cubic La2O3 (space group Ia-3), C on La's site, on the 24d site with 6 O neighbours at a mean 2.45 Å by HSE → minimum C–O interatomic distance in charge state +1 1.28 Å, carbon displacement from the lattice site in the +1 charge state 1.60 Å, minimum C–O interatomic distance in charge state -1 1.30 Å, carbon displacement from the lattice site in the -1 charge state 1.91 Å
alpha-gallium sesquioxide, O-site C by DD-RSH-CAM → minimum C–O interatomic distance in charge state +6 1.26 Å, carbon displacement from the lattice site in the +6 charge state 1.32 Å